Computed values

r2SCAN gives SnAl4Ba5O13 (space group #194) a density ρ of 5.75 g/cc, a signed distance to the hull of all other phases (positive above) of 63 meV atom⁻¹ and a cohesive energy of the solid of 5.82 eV atom⁻¹.

r2SCAN predicts that LaYAl2O6 (space group R32) has a density ρ of 5.95 g/cc and a cohesive energy of the solid of 6.82 eV atom⁻¹.

r2SCAN gives Ni3Gd5 (space group #140) a density ρ of 8.68 g/cc, a signed distance to the hull of all other phases (positive above) of 47 meV atom⁻¹, a cohesive energy of the solid of 4.45 eV atom⁻¹ and a N(EF) of 0.87 per eV per atom.

r2SCAN+U predicts that Bi2MnO6 (space group P42/mnm) has a density ρ of 8.05 g/cc, a signed distance to the hull of all other phases (positive above) of 132 meV atom⁻¹ and a N(EF) of 0.16 per eV per atom.

r2SCAN predicts that perovskite RhNdO3 (space group #62) has a density ρ of 8.05 g/cc and a signed distance to the hull of all other phases (positive above) of -67 meV atom⁻¹.

r2SCAN gives AuLaTe (space group #62) a density ρ of 8.74 g/cc, a signed distance to the hull of all other phases (positive above) of 62 meV atom⁻¹ and a cohesive energy of the solid of 4.54 eV atom⁻¹.

r2SCAN predicts that MgRb2SiTe4 (space group #121) has a density ρ of 4.29 g/cc, a signed distance to the hull of all other phases (positive above) of -6 meV atom⁻¹ and a cohesive energy of the solid of 3.01 eV atom⁻¹.

r2SCAN gives half-Heusler SnCuMg a density ρ of 5.82 g/cc, a cohesive energy of the solid of 3.14 eV atom⁻¹ and a N(EF) of 0.326 per eV per atom.

r2SCAN+U predicts that Cr2CdAgO8 (space group #12) has a density ρ of 4.40 g/cc and a signed distance to the hull of all other phases (positive above) of 21 meV atom⁻¹.

r2SCAN gives Tl3Pd2NiY3 (space group #189) a density ρ of 9.88 g/cc, a cohesive energy of the solid of 4.12 eV atom⁻¹ and a N(EF) of 0.868 per eV per atom.

r2SCAN gives Rb2ThF6 (space group Immm) a density ρ of 4.91 g/cc, a signed distance to the hull of all other phases (positive above) of 20 meV atom⁻¹ and a cohesive energy of the solid of 5.27 eV atom⁻¹.

r2SCAN predicts that pyrochlore Lu2Ge2O7 (space group Fd-3m) has a density ρ of 8.53 g/cc, a signed distance to the hull of all other phases (positive above) of -41 meV atom⁻¹ and a cohesive energy of the solid of 6.14 eV atom⁻¹.